DFT results

Compound	System	Theory	Minimum S-Cu distance [angstrom]	Q_Bader of solute S [e]	Increase in normal expansion over the pure, solute-free grain boundary [angstrom]
S at the Σ3 (112)[1-10] symmetric tilt grain boundary in fcc Cu	substituting for Cu, 1.6 solute atoms per nm²	DFT-r2SCAN	2.41	-0.77	0.11